Formula	Symmetry	System	Method	Mean atomic volume [A^3/atom]
tetragonal Cu2CdO4	I4_1/a	(001) biaxial strain, ε = +1.5%	MACE-MPA-0 (machine-learned potential)	11